Compound & Space group & System & Method & Result \\
\hline
NpNa$_3$O$_4$ & Fmmm & - & SevenNet-l3i5 (machine-learned potential) & G$_H$ 39.96 GPa; VRH Young's modulus 98.96 GPa; VRH Poisson's ratio 0.238; longitudinal sound velocity v$_l$ (polycrystalline) 4.525 km s⁻¹; polycrystalline shear wave velocity 2.652 km s⁻¹; Debye temperature (elastic) 367.5 K \\
SrCaCu2As2 & P-3m1 & +1.5% uniaxial strain along [0001] & r²SCAN & mean atomic volume 21 Å3/atom \\
Ge$_2$H$_4$O$_2$SSe & Pc & - & DSH & calculated bandgap 4.2 eV \\
lanthanum iodide (LaI$_3$) & - & 2D slab & GGA-PBEsol & VBM depth below vacuum 5.9 eV \\